First-principles data

Formula & Symmetry & Case & Theory & Remark & Result \\
\hline
gaseous Ir(Me-amd) & - & name: (N,N'-dimethylacetamidinato)iridium & ωB97M-V//ωB97X-D3(BJ) & - & electronic energy difference (triplet minus singlet) 0.27 eV \\
oxidative addition Rh(CH2CHCH2)(CO)2(g) + H2(g) → RhH2(CH2CHCH2)(CO)2(g) & - & - & PBE0-D3(BJ)//ωB97X-D3(BJ) & the same calculation in ωB97M-V missed its lab check on activation energies & singlet TS enthalpy at 298 K with respect to the isolated reactants (step 1 of 2) 34.9 kJ mol⁻¹ \\
orthorhombic Ir2Si & Pnma & crystal structure from r2SCAN, cell edges b, a, c in order of increasing length & r²SCAN + Boltzmann transport with a constant relaxation time & this method missed its lab check on Hall coefficients for a constant mean free path; a component's sign depends on the scattering that is assumed & low-field ordinary Hall constant at 295 K for a field applied along the a direction (positive if hole-like) 4.38 ×10⁻¹⁰ m³/C; weak-field ordinary Hall coefficient at 295 K with the magnetic field along the b axis 2.02 ×10⁻¹⁰ m³/C; initial slope dρ_H/dB of the ordinary Hall resistivity at 295 K for B ∥ c (negative if electron-like) 1.02 ×10⁻¹⁰ m³/C; direction-averaged ordinary low-field Hall coefficient R_H at 295 K (negative for electrons) 2.48 ×10⁻¹⁰ m³/C \\
layered hexagonal (held flat) GaN with compensating vacancies on 4.17% of the cation sites and compensating vacancies on 4.17% of the N sites & - & Ga46N46 supercell, cell shape and volume relaxed to zero stress & r²SCAN+rVV10 & - & V per cation 22.24 Å3; unit-cell c/a ratio 1.417 \\
pristine C54 TiSi2(001) & - & surface Si atom (bonded to Si and 4 Ti, and to W of the adsorbate; 0.1 Å below the adsorbate-free surface's top heavy atom; one of 2 alike) beside reacted WF6 (split into F4W (on Si and Ti), F (on Si and Ti) and F (on Ti)), adsorbate coverage of 0.64 per nm² & RPBE ΔSCF on r²SCAN+rVV10 geometries & its lab check passed, but had no case like this; the thin slab distorts; the surface is metastable, as it has a lower form; other products may be lower & E_B(Si 2p3/2) (E_F = 0, calibrated to one experimental line) 99.05 eV; E_B(Si 2p3/2) − E_B(substrate Si 2p3/2) -0.03 eV \\
gaseous HfCl2(OH)2 & - & name: dichlorodihydroxohafnium & CCSD(T)//ωB97X-D3(BJ) & not checked against measurements & ionisation energy (vertical) 11.45 eV; IE_ad 10.80 eV; adiabatic electron affinity (AEA) 0.22 eV; vertical detachment energy of the anion 2.09 eV \\
clean Si(100)-p(2×2) with buckled dimers & - & band of the Mo-Cl stretch of Cl bonded to Mo (mixed with the motion of the slab's own bonds; one mode per cell) at the reacting site after the step MoO2Cl2 → MoO2Cl* + Cl*, in-plane cell area of 1.2 nm² & PBEsol & the product may have lower forms & mean bond length ⟨r⟩ of the stretching bonds 2.271 Å \\
H2* → 2 H* on the Si-terminated (112) surface of tetragonal MoSi2 with 9.7 preadsorbed H atoms per nm² & - & in-plane cell area 1.24 nm² & harmonic transition-state theory on RPBE//rev-vdW-DF2 & the surface itself rearranges; the barrier may be too high, as the path starts above the reactants' lowest state; the layer rearranges into a higher form than its reference, and a lower one may exist; DFT didn't follow the whole path & 300 °C reverse rate constant per site at unit coverages, log10(k/s⁻¹) 2.1 \\
the reaction HCOOH* → COOH* + H* on Ni(111) & - & - & optB88-vdW//rev-vdW-DF2 & not checked against measurements & reaction energy for separately adsorbed reactants and products -0.33 eV \\
underdense amorphous InGaZnO4 of density 5.53 g/cm³ & - & O atom (bonded to 2 Ga and 1 Zn at 1.85 to 1.99 Å), sample 1, generated by quenching, no defect introduced & r2SCAN & such values missed their lab check; a learned potential made the glass & NQCC C_Q for ¹⁷O 4.78 MHz; electric-field-gradient (EFG) asymmetry η 0.36 \\
C15b AuBe5 & - & structure optimized with r2SCAN & LAK + Boltzmann transport with a constant mean free path & the same calculation in r2SCAN missed its lab check & low-field ordinary Hall constant at 295 K (positive if hole-like) -1.43 ×10⁻¹⁰ m³/C \\
gaseous Cr(hfac)3 & - & hfac: hexafluoroacetylacetonato & PBE0-D3(BJ) & - & dipole moment 0.01 D; E_HOMO -8.20 eV; theoretical E_gap (HOMO-LUMO) 4.41 eV; ZPE 538.9 kJ mol⁻¹; standard molar entropy S°_m(298 K) 940 J/(mol K); strongest IR band position (harmonic) 1245 1/cm \\